formula	case	method	average distance between the defect N atom and 2 neighboring O atoms [Å]
monoclinic hafnium oxide	Ba_{Hf}-N_{O}, charge +3, at a 3-fold site of O, C1 symmetry	PBEsol at r2SCAN's lattice	1.268